Calculated properties

Formula & Symmetry & System & Functional & Seebeck coefficient without doping at 300 K [μV/K] \\
\hline
SrCuAs & P63/mmc & temperature: 300 & a constant relaxation time in r2SCAN with spin-orbit coupling & 60 \\
Na$_2$TlBi & Fm$\bar{3}$m & temperature: 300 & a constant relaxation time in r2SCAN with spin-orbit coupling & 52 \\